DFT results

r²SCAN gives Li2SO4 in Cmcm, orthorhombic an enthalpy of formation of -2.01 eV per atom. In the lab, Li2SO4 (P21/c) shows a formation enthalpy of -1434 kJ/mol (298 K).
r²SCAN predicts that PaIr2Si2 in I4/mmm, tetragonal has an enthalpy of formation of -1.03 eV per atom.
r²SCAN gives half-Heusler NiZnSb an enthalpy of formation of -0.24 eV per atom.
PBEsol gives PbCl2-type ZrSb2 an enthalpy of formation of -0.63 eV per atom.